Calculations on chromium on the zirconium site in baddeleyite (ZrO2) (most stable configuration of each charge state) with DD-r²SCAN (remark: not checked against measurements) yield a relaxation volume of the defect with charge -2, electron chemical potential at the VBM of 3.9 Å3 and a ΔV_rel (q = -2, EF = EC) of 3.3 Å3.
With hybrid DFT (HSE06), we obtain for the fluorine interstitial in Ge (in the energetically most favorable arrangement on its migration route) (remark: the same calculation in r2SCAN missed its lab check) a relaxation volume of the defect with charge -1, electron chemical potential at the VBM of 6.2 Å3 and a ΔV_rel (q = -1, EF = EC) of -2.0 Å3.
Calculations on a substitutional cadmium dopant in Ta in Im-3m with DFT (r2SCAN) (remark: the same calculation in PBEsol missed its lab check) yield a relaxation volume of 1.7 Å3, a strain derivative of the formation energy under tensile biaxial strain in the (110) plane of -20 meV/% and a dE_f/dε (uniaxial stress ∥ [100], tensile ε > 0) of -5 meV/%.
Calculations on a vacancy in Mo in Im-3m with DFT (r2SCAN) yield a relaxation volume in a 108-site supercell of -6.0 Å3 and a Sf^vib of 0.8 k_B.
With DFT (PBEsol), we obtain for the fluorine interstitial in zinc-blende Si0.5Ge0.5 (ordered alloy, at the energy minimum of the migration path) (remark: not checked against measurements) a relaxation volume of the defect with charge -1, electron chemical potential at the VBM of 5.5 Å3 and a ΔV_rel (q = -1, EF = EC) of 8.6 Å3.
Calculations on the chlorine interstitial in Al3Li in Pm-3m with DFT (r2SCAN) (remark: a host atom left its site as it relaxed) yield a relaxation volume in a 216-site supercell of 31.7 Å3, a distance from the point-defect atom to the closest aluminum atom of 2.26 Å and a QTAIM charge of the Cl defect atom of -1.27 e.
With hybrid DFT (HSE06), we obtain for the lithium interstitial in InP (in the energetically most favorable arrangement on its migration route) (remark: the same calculation in r2SCAN missed its lab check) a relaxation volume of the defect with charge +1, electron chemical potential at the VBM of 8.0 Å3 and a ΔV_rel (q = +1, EF = EC) of 22.2 Å3.
Calculations on oxygen on the carbon site adjacent to boron on the carbon site in 4H-SiC in P63mc (most stable configuration of each charge state) with DD-r²SCAN (remark: not checked against measurements) yield a relaxation volume of the defect with charge +1, electron chemical potential at the VBM of 3.7 Å3, a ΔV_rel (q = +1, EF = EC) of 4.2 Å3, a slope of defect formation energy vs. (001) biaxial tensile strain, charge state +1, Fermi level at VBM of -100 meV/%, a minimum ∂E_form/∂ε over orientations, uniaxial tension along [100] with lateral relaxation, charge state +1, Fermi level at Ev of -44 meV/% and a max. dE_f/dε over orientations (uniaxial stress ∥ [100], tensile ε > 0, q = +1, EF = E_VBM) of -32 meV/%.
With DFT (r2SCAN), we obtain for a substitutional carbon dopant adjacent to a substitutional arsenic dopant in Si (most stable configuration of each charge state) (remark: the pair may not be bound) a relaxation volume of the defect with charge +1, electron chemical potential at the VBM of -20.6 Å3, a ΔV_rel (q = +1, EF = EC) of -23.4 Å3, a slope of defect formation energy vs. (001) biaxial tensile strain, charge state +1, Fermi level at VBM of 158 meV/%, a minimum ∂E_form/∂ε over orientations, uniaxial tension along [110] with lateral relaxation, charge state +1, Fermi level at Ev of 68 meV/% and a max. dE_f/dε over orientations (uniaxial stress ∥ [110], tensile ε > 0, q = +1, EF = E_VBM) of 79 meV/%.
With DD-r²SCAN, we obtain for the hydrogen interstitial adjacent to boron on the silicon site in quartz (SiO2) in P3221 (most stable configuration of each charge state) (remark: not checked against measurements) a relaxation volume ΔV_rel of the 0 charge state of -5.4 Å3, a formation energy sensitivity to equibiaxial tensile strain in the (001) plane for the defect with charge 0, ∂E_form/∂ε of 22 meV/%, a dE_f/dε for uniaxial stress ∥ [100] (ε > 0 in tension, q = 0, min. over orientations) of -11 meV/% and a strain derivative of the defect formation energy for uniaxial stress along [100] (tensile strain positive), charge state 0, maximum over defect orientations of 41 meV/%.
Calculations on the hydrogen interstitial adjacent to the hydrogen interstitial in monoclinic HfO2 in P21/c (most stable configuration of each charge state) with DFT (r2SCAN) (remark: not checked against measurements) yield a relaxation volume ΔV_rel of the 0 charge state of 3.7 Å3, a formation energy sensitivity to equibiaxial tensile strain in the (001) plane for the defect with charge 0, ∂E_form/∂ε of -64 meV/% and a ∂E_form/∂ε for [100] uniaxial loading with free lateral relaxation, tensile strain positive, charge 0 of -8 meV/%.
With DFT (r2SCAN), we obtain for Sn on In's site next to Zn on Ga's site in InGaZnO4 in P2/m (with its cations ordered, in its lowest form at each charge) (remark: not checked against measurements) a relaxation volume ΔV_rel of the 0 charge state of 1.2 Å3, a formation energy sensitivity to equibiaxial tensile strain in the (001) plane for the defect with charge 0, ∂E_form/∂ε of 23 meV/% and a ∂E_form/∂ε for [100] uniaxial loading with free lateral relaxation, tensile strain positive, charge 0 of 16 meV/%.
Calculations on N on O's site in α-Al2O3 in R-3c (in its lowest form at each charge) with hybrid DFT (HSE06) (remark: not checked against measurements) yield a relaxation volume ΔV_rel of the 0 charge state of 2.3 Å3.
Calculations on interstitial P in beta-Si3N4 in P63/m (in the lowest form on its migration path) with hybrid DFT (HSE06) (remark: a rival form or path lies close; not checked against measurements) yield a relaxation volume of the defect with charge +1, electron chemical potential at the VBM of 4.5 Å3 and a ΔV_rel (q = +1, EF = EC) of 6.8 Å3.
Calculations on boron replacing aluminum at the intrinsic stacking fault on the (111) plane in AlN in F-43m (in the q = 0 charge state) with r²SCAN (VASP) yield a relaxation volume Ω_rel in the bulk-like region distant from the fault of -9.8 Å3.
With r²SCAN (VASP), we obtain for Zr on Al's site at the coherent twin boundary on (111) in Al in Fm-3m a relaxation volume Ω_rel in the bulk-like region distant from the fault of 9.4 Å3.